## AuRbSe (No. 63), +4.5% [001]/[010] shear strain
PBE0@PBE results
calculated electronic band gap: 3.32 eV

## Pt$_7$Ag (No. 225)
DFT (PBEsol) results
B$_0$: 268 GPa

## Nb$_2$O$_5$ (No. 65), -2.4% [100] uniaxial strain
SevenNet-l3i5 (machine-learned potential) results
energy relative to the unstrained structure: 4.686 meV atom⁻¹
uniaxial stress (tension positive): -4.226 GPa

## In$_4$P$_3$As (No. 8), +0.5% (010) biaxial strain
PET-OMAD-S (machine-learned potential) results
V/N: 26.2 Å³ per atom

## beta-quartz GeO$_2$
SevenNet-l3i5 (machine-learned potential) results
formation energy from the elements: -1.56 eV atom⁻¹
expt.: GeO2 (phase not stated): formation enthalpy = -551 kJ/mol (298 K)

## Ru4CoSiP2 (Pbam)
DFT (PBE) results
cell parameter a: 5.221 Å
lattice parameter b: 10.51 Å
c-axis length: 3.812 Å

## ZrHfO$_4$ (No. 12)
r2SCAN meta-GGA results
mean distance d$_{avg}$ of the 6 nearest atoms from the Zr site: 2.123 Å

## Fe$_2$ScBaO$_5$ (No. 129)
PBE+U results
calculated E$_g$ sampled on the k-grid (possibly larger than the full-zone gap, set to 0 when less than 0.1 eV): 1.76 eV